Calculated properties

Compound & Space group & Method & Density [g/cm³] & Cohesive energy [eV/atom] \\
\hline
trigonal Mg2 P2 Zn1 & P3m1, trigonal & r²SCAN+rVV10 & 3.23 & 3.12 \\